formula, system, theory, remark, total-energy difference (this phase minus rutile) [meV per formula unit]
anatase cell of 8 TiO₂ units with gallium replacing 1 of the titanium atoms and 1 H in the interstices, "energetically preferred among sampled configurations, mechanically free", DFT (PBEsol), the same calculation in r2SCAN+rVV10 missed its lab check; these methods wrongly put other TiO2 phases below rutile, -18.8
Sn-substituted α-PbO₂-type TiO₂ (3 Sn_Ti per 8 f.u.), "single quasirandom atomic arrangement, relaxed to σij = 0", r2SCAN+rVV10, this method missed its lab check; these methods wrongly put other TiO2 phases below rutile; the α-PbO2-type cell's phonons weren't tested, -26.0
brookite TiO₂:Zn (1 Zn_Ti + 1 V_O per 8 f.u.), "energetically preferred among sampled configurations, mechanically free", DFT-LDA, the same calculation in r2SCAN+rVV10 missed its lab check; these methods wrongly put other TiO2 phases below rutile; the brookite cell's phonons weren't tested, -19.1
anatase TiO2 with 1 Nd for Ti and 1 F for O in 8 formula units, "lowest arrangement found, stress-free", DFT-LDA, the same calculation in r2SCAN+rVV10 missed its lab check; the rutile cell is partly reconstructed; these methods wrongly put other TiO2 phases below rutile, -81.7
α-PbO₂ phase of TiO₂ with 1 Er substituting for Ti and 1 F for O per 8-formula-unit cell, "energetically preferred among sampled configurations, mechanically free", DFT (PBEsol), the same calculation in r2SCAN+rVV10 missed its lab check; these methods wrongly put other TiO2 phases below rutile; the α-PbO2-type cell's phonons weren't tested, -28.1
anatase TiO₂ co-doped with 1 Dy on Ti and 1 F on O sites per 8 formula units, "energetically preferred among sampled configurations, mechanically free", r2SCAN+rVV10, this method missed its lab check; the anatase cell is probably only metastable; these methods wrongly put other TiO2 phases below rutile, -29.7
anatase TiO2 with 1 Ca for Ti and 2 F for O in 8 formula units, "lowest arrangement found, stress-free", DFT (PBEsol), the same calculation in r2SCAN+rVV10 missed its lab check; these methods wrongly put other TiO2 phases below rutile, -79.1
anatase TiO2 with 1 Sc for Ti and 1 F for O in 16 formula units, "lowest arrangement found, stress-free", HSE06 on r2SCAN+rVV10 geometries, the same calculation in r2SCAN+rVV10 missed its lab check; these methods wrongly put other TiO2 phases below rutile, -78.2